Simulation summary

Formula, Symmetry, Case, Method, Remark, E_surf [J/m²]
Ga2AlN2As(100) surface, Imm2, 6.8 Å film, DFT (LDA), doubtful: it includes the strain energy of another functional's geometry, 1.1
silver(I) chloride(11-20) surface, R3m, 8.4 Å film, rev-vdW-DF2, doubtful: it includes the strain energy of another functional's geometry, 0.2